| crystal | functional | grain boundary formation energy [J/m²] |
|---|---|---|
| Σ = 11 (332) boundary in molybdenum | r2SCAN (VASP, on a learned potential's structure, cutoff ev: 450, mesh ang: 45, semicore: True) | 1.951 |